BaSr3Ni (space group I4mm)
functional: r2SCAN+rVV10
V/N: 45.0 Å3/atom

AgInTe2 (space group I-42d), point defect Te_i
functional: DD-RSH-CAM
(+/0) defect level above the top of the valence band: 0.20 eV
(+/0) defect level below the bottom of the conduction band: 1.06 eV